Computed values

crystal & case & theory & remark & result \\
\hline
a 5-layer stack of WS2 in AbA CaC BcB AbA BaB stacking & sites lettered from the bottom, anions in capitals & LDA & not checked against measurements; the LDA lacks long-range dispersion & interlayer binding energy per interface 12.24 meV/Å² \\
4-monolayer WSe$_2$ film stacked AbA, CaC, BcB, CbC from bottom to top & sites lettered from the bottom, anions in capitals & r2SCAN+rVV10 & not checked against measurements & interlayer binding energy per interface 22.03 meV/Å²; electrostatic potential jump from the vacuum below to the vacuum above 97.4 mV; perpendicular 2D polarization P$_⊥$ (positive from bottom to top) 0.862 pC/m \\